TlTaF6 (space group Fm-3m, #225), (110) facet, film thickness 10.0 Å by HSE06 => surface energy σ 0.1 J/m2